DFT results

Crystal, Space group, Method, κ_lat at 300 K from Slack's equation [W/(m·K)]
Ca23O48PbPoW7, P-1, Slack's formula on r²SCAN's elastic constants, 2.5